{"compound": "CaMnPH", "space_group": "P4/nmm, No. 129", "method": "HSE", "theoretical min. direct gap [eV]": 1.59}
{"compound": "PON", "space_group": "Ima2, No. 46", "method": "HSE", "theoretical min. direct gap [eV]": 6.18, "D_calc [g/cc]": 2.51, "E_hull (compound itself excluded from the hull) [meV per atom]": 31}
{"compound": "SbB3O6", "space_group": "C2", "method": "HSE", "theoretical min. direct gap [eV]": 5.85}
{"compound": "γ-CuBr", "method": "HSE", "theoretical min. direct gap [eV]": 2.16, "D_calc [g/cc]": 5.06, "E_hull (compound itself excluded from the hull) [meV per atom]": -114, "lab value": "band gap 3.08 eV (γ, cubic, direct, at low temperature), density 5.137 g/cm³ (γ, 289 K, pycnometry)"}